First-principles data

When the (100) surface of ZnMg$_{4}$O$_{5}$ (C2/m) (12.9 Å thick layer) is calculated with DFT (PBEsol), the E$_{vac}$ − E$_{VBM}$ is 4.3 eV.